r²SCAN run on C on O's site with added H near the interface of amorphous SiO2 on amorphous InGaZnO4, 1.7 Å into the amorphous InGaZnO4 from interface 1 (remark: one site in one model; one charge is only metastable; the passivant doesn't stay bonded at the defect; includes a wider rearrangement of the stack; its depth differs with its charge; the same calculation in HSE06 missed its lab check) finished: Fermi level above the amorphous InGaZnO4 VBM at which charge states +1 and 0 have equal formation energy = 1.69 eV
HSE06 run on O-site N near the a-Al2O3/a-InGaZnO4 interface, 1.8 Å into the amorphous InGaZnO4 from interface 2, at a site bonded to 2 In + 2 Zn (remark: one site in one model; the glass itself may hold the carrier; includes a wider rearrangement of the stack; not converged with the cell's size; an unsure charge correction; this method missed its lab check) finished: Fermi level above the amorphous InGaZnO4 VBM at which charge states +5 and +4 have equal formation energy = 1.90 eV, conduction band minimum of amorphous InGaZnO4 minus the (+5/+4) charge transition level = 0.73 eV, Fermi level above the amorphous Al2O3 VBM at which charge states +5 and +4 have equal formation energy = 1.79 eV, conduction band minimum of amorphous Al2O3 minus the (+5/+4) charge transition level = 3.65 eV, Fermi level above the amorphous InGaZnO4 VBM at which charge states +4 and -1 have equal formation energy = 2.13 eV, conduction band minimum of amorphous InGaZnO4 minus the (+4/-1) charge transition level = 0.49 eV
HSE06 run on Ga-site W near the a-HfO2/a-InGaZnO4 interface, 2.8 Å into the amorphous InGaZnO4 from interface 1 (remark: one site in one model; one charge is only metastable; the glass itself may hold the carrier; includes a wider rearrangement of the stack) finished: Fermi level above the amorphous InGaZnO4 VBM at which charge states +3 and +1 have equal formation energy = 3.08 eV